At the r2SCAN+rVV10 level, tetragonal (P42/nmc) ZrO2 with Ce on 6.25% of the cation sites, with the dopants filling adjacent cation planes in turn, normal to the polar phase's c axis (stress-free, Zr30Ce2O64 cell) shows a Born effective charge Z* of Ce (average) of 5.40 e, a Born effective charge Z* of Zr (average) of 5.48 e and a Born effective charge Z* of O (average) of -2.74 e.

According to r2SCAN+rVV10, monoclinic P21/c HfO₂ doped with 3.12% Ce on the cation sites (fully relaxed, single Hf₃₁CeO₆₄ SQS) has a Born effective charge Z* of Ce (average) of 5.44 e, a Born effective charge Z* of Hf (average) of 5.15 e and a Born effective charge Z* of O (average) of -2.58 e.